Calculated properties

Task: estimate the ωB97M-V//r²SCAN+rVV10 result for the reaction Zn(acnac)* + F* → Zn vacancy + ZnF(acnac)(g) (acnac = 4-iminopent-2-en-2-olate) at a top Zn atom (originally bonded to 5 F) on (110) surface of ZnF₂ (1.65 nm² slab cell) (remark: not checked against measurements).
Answer: desorption energy of the etch product 3.89 eV

Task: estimate the ωB97M-V//r²SCAN+rVV10 result for the reaction Al(CF3COO)3* → Al(CF3COO)3(g) at the added Al atom (originally bonded to 5 F) on α-AlF₃(011̄2) + 1 AlF₃ (1.92 nm² slab cell) (remark: not checked against measurements; a state may be metastable).
Answer: desorption energy of the etch product 4.37 eV

Task: estimate the rev-vdW-DF2//r²SCAN+rVV10 result for the reaction Hf(NMe2)* + 3 F* → Hf vacancy + HfF3(NMe2)(g) at a top Hf atom (originally bonded to 6 F) on amorphous HfOF2 (1.39 nm² cell) (remark: not checked against measurements; one site of one small amorphous model).
Answer: desorption energy of the etch product 2.45 eV

Q: What does r²SCAN+rVV10 give for the reaction In(OiPr)3* → In vacancy + In(OiPr)3(g) at a top In atom (originally bonded to 3 O and 3 F) on fluorinated (111) facet of bixbyite In₂O₃ carrying 3.4 F per square nanometre (1.78 nm² slab cell) (remark: not checked against measurements; a state may be metastable)?
A: The desorption energy of the etch product is 7.44 eV.

Task: estimate the RPBE//r²SCAN+rVV10 result for the reaction Hf(OCH3)3* + F* → Hf vacancy + HfF(OCH3)3(g) at a top Hf atom (originally bonded to 6 F) on HfF4(-111) (1.78 nm² cell) (remark: not checked against measurements).
Answer: desorption energy of the etch product 1.30 eV

Task: estimate the HSE06-D3(BJ)//r²SCAN+rVV10 result for the reaction GaBr* + 2 F* → Ga vacancy + GaF2Br(g) at a top Ga atom (originally bonded to 5 F) on GaF3(01-12) at its fivefold site (2.01 nm² cell) (remark: not checked against measurements; a state may be metastable).
Answer: desorption energy of the etch product 3.92 eV

Q: What does ωB97M-V//r²SCAN+rVV10 give for the reaction Al(SCH3)* + 2 F* → Al vacancy + AlF2(SCH3)(g) at a top Al atom (originally bonded to 3 F and 3 O) on fluorinated α-Al₂O₃(0001) with 10.2 F/nm² (surface: rebuilt, cell area: 1.37 nm²) (remark: not checked against measurements; the surface has many rebuilt forms, and lower ones may exist)?
A: The desorption energy of the etch product is 5.39 eV.

Q: What does RPBE//r²SCAN+rVV10 give for the reaction Sc(Me2amd)2* + F* → Sc vacancy + ScF(Me2amd)2(g) (Me2amd = N,N'-dimethylacetamidinate) at a top Sc atom (originally bonded to 6 F) on sixfold-coordinated site on ScF₃(100) (1.62 nm² slab cell) (remark: not checked against measurements; a state may be metastable; includes a rearrangement of the surface; the vacancy's form may be peculiar to r2SCAN+rVV10)?
A: The desorption energy of the etch product is 1.97 eV.

Task: estimate the HSE06-D3(BJ)//r²SCAN+rVV10 result for the reaction Zr(hfac)4* → Zr vacancy + Zr(hfac)4(g) at a top Zr atom (originally bonded to 6 F) on amorphous ZrF₄ (a-ZrF₄) (1.39 nm² slab cell) (remark: not checked against measurements; a state may be metastable; crowded by its periodic images; one site of one small amorphous model).
Answer: desorption energy of the etch product 0.96 eV

Q: What does ωB97M-V//r²SCAN+rVV10 give for the reaction MgCl* + F* → Mg vacancy + MgFCl(g) at a top Mg atom (originally bonded to 3 O and 3 F) on fluorinated MgO(111), with 13.1 F per nm² (1.22 nm² slab cell) (remark: not checked against measurements)?
A: The desorption energy of the etch product is 6.09 eV.

Q: What does r²SCAN+rVV10 give for the reaction In(N2H4)* + 3 F* → In vacancy + InF3(N2H4)(g) at a top In atom (originally bonded to 6 F) on InF3(01-12) (1.17 nm² cell) (remark: not checked against measurements)?
A: The desorption energy of the etch product is 4.98 eV.

Q: What does r²SCAN+rVV10 give for the reaction Cd(C2H5)* + F* → Cd vacancy + CdF(C2H5)(g) at a top Cd atom (originally bonded to 7 F) on (111) surface of CdF₂ (1.50 nm² slab cell) (remark: not checked against measurements; a state may be metastable)?
A: The desorption energy of the etch product is 3.15 eV.

Q: What does HSE06-D3(BJ)//r²SCAN+rVV10 give for the reaction La(NH2)* + 2 F* → La vacancy + LaF2(NH2)(g) at a top La atom (originally bonded to 9 F) on (0001) surface of LaF₃ (1.33 nm² slab cell) (remark: not checked against measurements)?
A: The desorption energy of the etch product is 5.94 eV.